DFT results

When orthorhombic Ag1 Sb1 Se1 in #62 is calculated with PET-OMAD-S (machine-learned potential), the E$_f$ is 0.0 eV per atom.
When AcAg2BSe4 in I222 is calculated with DFT (r2SCAN), the average volume per atom is 23 Å³ per atom.
When orthorhombic Ag1 Cd5 Pd2 in #65 is calculated with DFT (PBEsol), the mean density of states in a window of roughly ±0.2 eV centred on E$_F$ is 0.317 states/eV per atom.
We ran r2SCAN+D3(BJ)+SOC on Nb6VAl in Pm-3 and found that its mean density of states in a window of roughly ±0.2 eV centred on E$_F$ is 0.979 states/eV per atom.
We ran DFT (PBEsol) on cubic Cs3 F1 O4 Te1 in #215 ((111) in-plane biaxial strain of +3%) and found that its average volume per atom is 27 Å³ per atom.
We ran HISS on KAg2SbSe4 in I-42m (+1% biaxial strain in the (100) plane) and found that its average volume per atom is 30 Å³ per atom.
As measured, LaYO3 (Pnma) has a static permittivity of 29 (film, La2O3 and Y2O3 combined 1:1). We ran r2SCAN+D3(BJ)-ATM on orthorhombic LaYO3 in Pnma and found that its ε(0) is 38.
When cubic Cd1 Cl6 Rb2 Sr1 in #225 (same cell size and shape as Cs$_2$SrCdCl$_6$) is calculated with DFT (r2SCAN) (remark: without LO-TO splitting), the maximum zone-center phonon frequency (no LO-TO splitting) is 284 cm⁻¹.
When monoclinic Al1 Ca1 Ga1 La1 Si2 in #12 is calculated with r2SCAN+SOC (remark: doubtful: it includes the strain energy of another functional's geometry), the mixing enthalpy with respect to P$\bar{3}$m1 CaLaAl$_2$Si$_2$ and P$\bar{3}$m1 CaLaGa$_2$Si$_2$ is 1.279 meV/atom.
We ran PBE0 on orthorhombic Ca4 O1 S3 in #31 (+1.2% shear, axes [100] and [010]) (remark: without LO-TO splitting) and found that its maximum zone-center phonon frequency (no LO-TO splitting) is 379 cm⁻¹.
We ran DD-RSH-CAM on rhombohedral I1 K1 O6 Sr2 in #148 ((11$\bar{2}$0) in-plane biaxial strain of +0.75%) and found that its theoretical energy band gap is 7.0 eV.
We ran PET-MAD-S 1.6 (machine-learned potential) on monoclinic Ge1 Si5 Ti2 V1 in #5 and found that its lowest ω$_{opt}$(Γ) (< 0 if imaginary) is 139.2 cm⁻¹.